Task: estimate the DFT-HSE06 result for Rb3TaTe4 (I-43m) (+1.2% biaxial strain in the (001) plane).
Answer: density 4.349 g/cm³, mean distance to the nearest neighbour 3.010 Å, shortest distance from Te to its first shell of neighbours 2.617 Å, longest distance from Te to its first shell of neighbours 2.617 Å and strain normal to the (001) plane -0.392 %